GaMnSi (I4/mmm)
functional: PET-OMat-S (machine-learned potential)
second-order elastic constant C44: 61.91 GPa
VRH Poisson's ratio: 0.269
longitudinal sound speed in the polycrystalline material: 5.989 km/s
polycrystalline shear wave velocity: 3.366 km/s
elastic-constant Debye temperature T_D: 466.8 K

Zr2Sr3BaS4Te4 (Amm2)
functional: PET-OMat-S+D3(BJ) (machine-learned potential)
cell volume per atom: 29.4 Å³ per atom

AuRhMg2 (Fm-3m), (110) face, t_film = 6.7 Å
functional: DFT-r2SCAN
mean nearest-neighbour distance: 2.684 angstrom
vertical distance between the film's topmost and bottommost nuclei: 4.703 angstrom
minimum nearest-neighbour distance: 2.610 angstrom

Al2Ta3 (P4/mbm), (100) face, t_film = 6.9 Å
functional: MGGAC
density of states within about 0.2 eV of the Fermi energy: 0.721 states/eV per atom